DFT results

[r²SCAN+U] AgNi2TeO6 in P1: bulk modulus = 154 GPa
[r²SCAN+rVV10] Ag2GaAlTe4 in I-4: bulk modulus = 50 GPa
[r²SCAN+rVV10] BaAu2S2 in I41/amd: bulk modulus = 42 GPa
[r²SCAN+rVV10] LiSn4Se8 in F-43m: bulk modulus = 43 GPa